{"formula": "reaction Al(EtCp)Cl* → AlCl* + (EtCp)* on Al/Co-terminated CoAl(110)", "xc": "rev-vdW-DF2", "Al-C distance in the transition state (breaking bond) [Å]": 2.75, "magnitude of the transition state's imaginary frequency (rigid slab) [cm-1]": 91, "net Bader charge on the adsorbate in the transition state [e]": -0.02, "zero-point correction to the forward barrier [eV]": -0.02}